FeGe$_2$ in Fmmm, ε$_{biax}$ = -1% in the (001) plane
functional: GGA-PBEsol
maximum first-shell bond length around germanium: 3.084 Å
perpendicular strain ε$_⊥$ along the (001) normal: 0.541 %

CSiW$_2$ in P4/mmm
functional: r²SCAN
theoretical bandgap: 0.00 eV